First-principles data

crystal	space group	method	vibrational Helmholtz free energy at 50 K [meV per atom]	vibrational Helmholtz free energy at 100 K [meV per atom]	vibrational Helmholtz free energy at 200 K [meV per atom]	vibrational Helmholtz free energy at 298 K [meV per atom]	vibrational Helmholtz free energy at 600 K [meV per atom]	vibrational Helmholtz free energy at 1000 K [meV per atom]
NaClO3	P213	r²SCAN	71	68	55	34	-65	-250
TaMo2O8	Cm	r2SCAN+U	71	69	58	39	-53	-229
NaInW2O8	P2/c, No. 13	r²SCAN	70	68	59	42	-45	-215
beta-PrZnPO	-	r²SCAN	43	40	25	1	-113	-324